Calculations on an O atom (neighbours Ga at 1.88 Å (which has 4 O), In at 2.09 Å (6 O), In at 2.28 Å (5 O)) in amorphous indium gallium zinc oxide with an atomic ratio of In:Ga:Zn = 3:2:1 (no defects, quench #5) with r2SCAN (remark: not checked against measurements; a learned potential made the glass) yield a ΔEB(O 1s, initial state) with respect to the pristine-film O average of 0.02 eV.